crystal, space group, case, theory, remark, result
A-type La2O3, -, "Zn(La), net spin 2 μB at charge +1 and 1 μB at charge 0", DD-r2SCAN, the same atoms are lower as another defect; such values missed their lab check, "effective mode energy in charge state +1, one-dimensional +1/0 configuration coordinate 22 meV; structural relaxation energy of the q = 0 state from the atomic positions of the q = +1 state 1.18 eV; Huang–Rhys S of the final charge state 0 after a vertical transition at the geometry of charge state +1 40; effective mode energy in charge state 0, one-dimensional +1/0 configuration coordinate 25 meV; luminescence band width at 0 K for capture of an electron by the defect with charge +1 0.47 eV"
"initially bare Si(111), with adatoms and rest atoms (2×2), after adsorbing 3.9 H per nm²", -, 1.53 nm² cell, r2SCAN+rVV10, this method missed its lab check on level shifts, "valence band edge of the slab, referenced to the vacuum level -4.78 eV; vacuum-aligned CBM energy of the slab -3.83 eV"
"loss of one H atom from adsorbed CH3CH2CHC to the surface, forming CH3CHCHC* and H*, on Si-terminated Mo3Si(110)", -, -, harmonic transition-state theory on optB88-vdW//rev-vdW-DF2, the same calculation in rev-vdW-DF2 missed its lab check on barriers, "log10 kf(200 °C) in s⁻¹ 2.0; log10 kf(300 °C) in s⁻¹ 3.9; log10 kf(400 °C) in s⁻¹ 5.2; log10(k_rev/s⁻¹) at 300 °C, per site at unit coverages 6.5"
gaseous Ru(dmpd)⁻, -, "triplet, anion of: (2,4-dimethylpentadienyl)ruthenium", B2GP-PLYP-D3(BJ)//ωB97X-D3(BJ), "the singlet is spin-contaminated, so the true gap is probably about twice this", electronic energy of the singlet state with respect to the triplet state 0.59 eV
3R-MoS2, R3m, "interstitial Cu, with the pure elements as reservoirs", rev-vdW-DF2 with HSE06 band edges, a lower state may be missing; not checked against measurements, defect formation enthalpy with the Fermi energy at midgap 1.06 eV; equilibrium charge state for a mid-gap Fermi level 1 e
clean Co(0001), -, "reaction MoO2Br2 → MoO2Br* + Br*, 0.84 nm² cell", rev-vdW-DF2//r2SCAN+rVV10, r2SCAN+rVV10 missed its lab check on barriers; the adsorbed molecule has a nearly broken bond, activation barrier from the adsorbed state -0.12 eV
sublimation reaction 1/2 Ga2Br6(s) = GaBr3(g), -, "molecular crystal, space group P21/c, 2 formula units per primitive cell", rev-vdW-DF2, this method missed its lab check on differences between like compounds; this functional's sublimation energies depend on the pseudopotentials, electronic energy change on sublimation (no vibrational terms) 91.0 kJ/mol; ΔH_subl at T = 298 K 86.1 kJ/mol
clean TiN(100), -, "reaction W(CO)6 → W(CO)5* + CO* at a full inhibitor layer of butanethiol (bound by BuSH → C4H9S* + ½ H2; 5.6 per nm²), less one molecule per cell,, 1.78 nm² cell, gas at 10 Pa", transition-state theory on rev-vdW-DF2//r2SCAN+rVV10, "not checked against measurements; a structure isn't fully relaxed; an unconfirmed saddle; other bonds change too; the product can fall back, so it assumes a further step that takes 1 s; the reference layer relaxed to a lower form; with estimated vibrations", "base-10 logarithm of the per-site net rate in s⁻¹ at 150 °C, assuming no competing reactions -34.1; base-10 logarithm of the per-site net rate in s⁻¹ at 250 °C, assuming no competing reactions -28.4; base-10 logarithm of the per-site net rate in s⁻¹ at 350 °C, assuming no competing reactions -26.0"
CH3CHCH* → CH2CHCH* + H* on Cu(111), -, -, non-spin-polarized r2SCAN+rVV10//rev-vdW-DF2 in VASP, the same calculation in rev-vdW-DF2 missed its lab check; these minima needn't be the lowest, forward barrier height from the neighbouring reactant-side minimum to the transition state 0.981 eV; reverse barrier from the local minimum just after the transition state 0.679 eV
ceria (CeO2), Fm-3m, "interstitial Zn, in the growth that favours it most, with chemical potentials relative to the elements of 0 eV for Zn", r2SCAN with HSE06 band edges, a lower state may be missing; not checked against measurements, energy of formation for net charge +2 with the electron chemical potential at the VBM -3.09 eV; defect formation enthalpy with the Fermi energy at midgap 0.54 eV
Si0.5Ge0.5(100)(2×1) with one F per dimer atom, -, "etch step (*Ge)2SiF2 + HF(g) → (*Ge)SiF3 + *GeH (HF breaking the Si-Ge back bond; once the site has reacted with 1 F2), at a site where one Si atom starts bonded to F at 1.58, F at 1.59, Ge at 2.37, Ge at 2.37 Å, 1.22 nm² cell", r2SCAN+rVV10, one random arrangement of the alloy, ZPE(TS) − ZPE(adsorbed state) -0.12 eV; ZPVE correction to the saddle-point energy relative to isolated reactants -0.05 eV; ZPE correction to the adsorption energy before reaction 0.08 eV; ZPE correction to the reaction energy (separated reactants → product) 0.03 eV
pseudomorphic Rh on Re(0001), -, -, DFT (PBEsol), the same calculation in r2SCAN+rVV10 missed its lab check on wetting, "wetting energy per atom for monolayer 1 (relative to unstrained bulk metal, negative if wetting is favorable) -0.62 eV; energy per atom to add ML 2, referenced to strain-free bulk metal 0.27 eV; energy per atom to add ML 3, referenced to strain-free bulk metal -0.01 eV; surface energy change Δγ at 1 ML, with the film metal referenced to its bulk -1.51 J/m2; mean adatom binding energy in the first ML, gas-phase atom reference (positive = bound) 7.29 eV; energy change per atom on swapping the first monolayer with the substrate's outermost layer 0.56 eV"
bare W(110), -, "reaction [C5H7O2]* + Mo(PhEt)2 → [C5H7O2]Mo(PhEt)* + PhEt (Mo(PhEt)2 = bis(ethylbenzene)molybdenum) at a full inhibitor layer of acetylacetone (enol) (bound by Hacac → C5H7O2* + ½ H2; 2.7 per nm²), 1.48 nm² cell", r2SCAN+rVV10, "not checked against measurements; from a constrained structure, not a true saddle; the constraint may raise the top", TS energy relative to separated reactants 2.91 eV; activation barrier from the adsorbed state 3.67 eV
a-InGaZnO4 at a low density of 5.24 g/cm³, -, "H atom (neighbours In at 1.85 Å (which has 4 O), In at 2.12 Å (5 O); nearest O at 2.62 and 2.64 Å) at interstitial H (charge -1; as H on metal; nearest metals In at 1.9 Å, In at 2.1 Å, Ga at 3.1 Å, Zn at 3.3 Å and Zn at 3.5 Å)", LAK on r2SCAN geometries, "such values missed their lab check, which had only other elements; a learned potential made the glass; usually not the lowest form at this charge", ²H C_Q 0.059 MHz; quadrupolar asymmetry 0.04
O–H bond scission in adsorbed OH on Rh(111) with an O precoverage of 9.9 × 10^14 cm⁻², -, 1.01 nm² cell, harmonic transition-state theory on r2SCAN+rVV10//rev-vdW-DF2, "the same calculation in rev-vdW-DF2 missed its lab check on clean surfaces' barriers; the layer rearranges into a higher form than its reference, and a lower one may exist; the search may have missed a lower arrangement of the layer; the slab's lower magnetic state isn't used", log10 kf(200 °C) in s⁻¹ -0.3; log10 kf(300 °C) in s⁻¹ 2.1; log10 kf(400 °C) in s⁻¹ 3.7
"initially bare rutile SnO2(110), after replacing 0.8 O per nm² by 2 Cl each", -, "reaction O(surface) + 2 HCl(g) → 2 Cl(surface) + H2O(g), 1.29 nm² cell", RPBE//r2SCAN+rVV10, not checked against measurements; sensitive to the slab's thickness, mean ΔE_rxn from zero up to this coverage -1.35 eV